Simulation summary

low-density amorphous structure of InGaZnO4 at 5.24 grams per cubic centimetre, O atom (bonded to 3 In and 1 Zn at 2.04 to 2.24 Å), defect-free, melt-quenched sample 6
functional: HSE06 on r²SCAN geometries
remark: such values missed their lab check; a learned potential made the glass
electric quadrupole coupling constant C_Q of the O-17 nucleus: 2.08 MHz

SiO2(101) (α-cristobalite, single SiOH: 4.9 nm⁻²), C atom (in C3H7O2Si; bonded to H and 2 O) of the adsorbed product of the step O-SiMe2(NMe2)* + HCOOH → O-SiMe2(O2CH)* + HNMe2 (earlier: SiMe2(NMe2)2 binds at O-H and loses NMe2 as HNMe2), coverage = 0.61/nm2
functional: r²SCAN ΔSCF on r²SCAN+rVV10 geometries
remark: not checked against measurements; the product may have lower forms
initial-state part of the C 1s shift (relative to C bonded to H and 2 O in gaseous HCOOH): 1.21 eV